- yttrium oxyfluoride (0001)/platinum dioxide (100): r2SCAN+rVV10 with HSE06 band edges barrier height for holes going from YOF to PtO2 -1.28 eV, barrier height for electrons going from PtO2 to YOF 3.27 eV
- HfPdSn(110)/AgScO2(01-12), coincidence cell 2: r2SCAN+rVV10 with HSE06 band edges barrier height for holes going from HfPdSn to AgScO2 1.85 eV, barrier height for electrons going from AgScO2 to HfPdSn -1.09 eV
- P-3m1 MgAl2C2(10-11) on I-42d CuGaSe2(110): r2SCAN+rVV10 interfacial work of separation 0.657 J m-2, shortest distance across the interface 2.43 angstrom, interfacial dipole energy -1.33 eV
- Fm-3m Ni(100) on Fd-3m MgAl2O4(100): r2SCAN+rVV10 with HSE06 band edges (remark: this method failed a lab check: a barrier's change between two metals on one substrate) n-type Schottky barrier 3.09 eV, p-type Schottky barrier 4.18 eV
- rutile-type germanium dioxide (101)–lead(001) interface: r2SCAN+rVV10 interface distance d_int 1.96 angstrom
- praseodymium oxyselenide (0001)/ruthenium monosilicide (100): r2SCAN+rVV10 with HSE06 band edges (remark: 4f levels left out) barrier height for holes going from Pr2O2Se to RuSi -1.33 eV, barrier height for electrons going from RuSi to Pr2O2Se 0.978 eV
- terbium arsenide (100) grown on ditantalum boride (001): r2SCAN+rVV10 interfacial work of separation 2.99 J m-2, shortest distance across the interface 2.89 angstrom, contact potential difference Φ(TbAs) − Φ(Ta2B) -1.06 eV
- cubic cadmium selenide (100)/bismuth oxyiodide (001): r2SCAN+rVV10 with HSE06 band edges barrier height for holes going from CdSe to BiOI 1.35 eV, barrier height for electrons going from BiOI to CdSe 0.730 eV